Simulation summary

| formula | symmetry | system | theory | remark | density of states within about 0.4 eV of the Fermi level [states/eV per atom] |
|---|---|---|---|---|---|
| trigonal TaMoS3Se | P3m1 | point defect Sb_S (site 1 of 3), 1 in 12 | r2SCAN+D3(BJ) | - | 0.312 |
| trigonal SnSi5C3Ge3 | P3m1 | - | DFT (PBE) | - | 0.123 |
| hexagonal NbWTe4 | P-6m2 | neutral point defect Vac_Te (next to 3 Nb), 24-atom cell | r2SCAN+rVV10 | - | 0.231 |
| monoclinic ZrSnTe4 | P2/m | - | r2SCAN meta-GGA | - | 0.458 |
| B2 RuAl | - | neutral point defect Vac_Ru, 32-atom cell | DFT-LDA | - | 0.746 |
| tetragonal SrPd2Ge2 | I4/mmm | - | DFT (PBEsol) | - | 0.532 |
| MnP-type PdSi | Pnma | Ga substituting for Si, 25% Ga | DFT (PBE) | - | 0.244 |
| orthorhombic MoPt2Si3 | Pmc2_1 | - | vdW-DF | - | 0.218 |
| SiGe5C2 | P-42m | In substituting for Ge (next to 4 Ge), 1 in 20 | GFN1-xTB (tight binding) | - | 0.198 |
| orthorhombic Nb3CN2 | Amm2 | - | DFT (PBE) | doubtful: the average over energy may be far from the value at the Fermi level itself, and can even change the other way | 0.418 |
| tetragonal HfNbO4 | P-4m2 | point defect Bi_Nb, 1 in 4 | DFT (PBE) | doubtful | 0.291 |
| monoclinic Hf2P3I3 | Pm | point defect Se_I (next to 4 Hf), 8.33% Se | PBE+D3(BJ) | - | 0.231 |
| orthorhombic HfZr3CN3 | Pmmm | - | revPBE | - | 0.288 |
| monoclinic NbWS2Se2 | Pm | point defect P_S (site 1 of 4), 25% P | GFN1-xTB (tight binding) | doubtful: the cells may differ in a second way, such as a distortion that only some of them made, so their differences needn't come from the stated change | 0.676 |
| theta-TaN | P-6m2 | neutral H interstitial, 36-atom cell | r2SCAN meta-GGA | - | 0.073 |
| cubic W3GaN | Pm-3m | point defect S_N, 14.3% S | DFT (PBEsol) | - | 0.450 |